Computed values

With r2SCAN+rVV10, we obtain for monolayer HfNCl stacked on monolayer MgAl₂S₄ an areal binding energy of 12.7 meV/Å^2, a vertical distance between the layers of 3.48 angstrom and an interfacial dipole shift of -0.0208 eV. With r2SCAN+rVV10, we obtain for PtSSe on HfS2 an areal binding energy of 14.4 meV/Å^2, a vertical distance between the layers of 3.39 angstrom and an interfacial dipole shift of -0.0628 eV. With r2SCAN+rVV10, we obtain for monolayer ZrS₃ stacked on monolayer CdI₂ an areal binding energy of 12.5 meV/Å^2, a vertical distance between the layers of 3.58 angstrom and an interfacial dipole shift of 0.0128 eV. With r2SCAN+rVV10, we obtain for monolayer SiH stacked on monolayer In2Se3-tet an areal binding energy of 7.98 meV/Å^2, a vertical distance between the layers of 2.78 angstrom and an interfacial dipole shift of 0.0134 eV. With r2SCAN+rVV10, we obtain for monolayer CdI₂ stacked on monolayer Bi₂Te₂S an areal binding energy of 11.1 meV/Å^2, a vertical distance between the layers of 3.79 angstrom and an interfacial dipole shift of -0.0648 eV. Calculations on monolayer ZrS₂ stacked on monolayer GeS with r2SCAN+rVV10 yield an areal binding energy of 16.7 meV/Å^2, a vertical distance between the layers of 3.17 angstrom and an interfacial dipole shift of 0.262 eV. With r2SCAN+rVV10, we obtain for TeO2 on BiTeCl an areal binding energy of 11.2 meV/Å^2, a vertical distance between the layers of 2.99 angstrom and an interfacial dipole shift of 0.00764 eV. Calculations on monolayer phosphorene stacked on monolayer MoTeS with r2SCAN+rVV10 yield an areal binding energy of 19.0 meV/Å^2, a vertical distance between the layers of 3.39 angstrom and an interfacial dipole shift of -0.0538 eV. With r2SCAN+rVV10, we obtain for monolayer ZrSeS stacked on monolayer PdSe₂ an areal binding energy of 13.9 meV/Å^2, a vertical distance between the layers of 3.23 angstrom and an interfacial dipole shift of 0.100 eV. Calculations on monolayer ZnPS₃ stacked on monolayer MoO₃ with r2SCAN+rVV10 (remark: unreliable, as it has next to no gap) yield an areal binding energy of 9.47 meV/Å^2, a vertical distance between the layers of 3.05 angstrom and an interfacial dipole shift of -0.337 eV. With r2SCAN+rVV10, we obtain for monolayer HfSeS stacked on monolayer PtSeTe (remark: unreliable, as it has next to no gap) an areal binding energy of 14.3 meV/Å^2, a vertical distance between the layers of 3.56 angstrom and an interfacial dipole shift of 0.134 eV. With r2SCAN+rVV10, we obtain for monolayer ZrNBr stacked on monolayer GaSe an areal binding energy of 12.6 meV/Å^2, a vertical distance between the layers of 3.58 angstrom and an interfacial dipole shift of -0.0263 eV.